Within transition-state theory on ωB97M-V//r2SCAN+rVV10, the reaction Hf(NO3)4 → Hf(NO3)3* + NO3* at a full inhibitor layer of acetic acid (bound by AcOH + OH* → C2H3O2* + H2O; 6.7 per nm²), less one molecule per cell, on non-crystalline HfO₂ with 6.7 surface OH groups per square nanometer (1.19 nm² supercell, gas pressure 10 Pa) (remark: not checked against measurements; an unconfirmed saddle; one patch of a glass that a learned potential made; with estimated vibrations) is found to have a common logarithm of the forward reaction rate coefficient (per second, from the adsorbed state) at 250 °C of -0.6.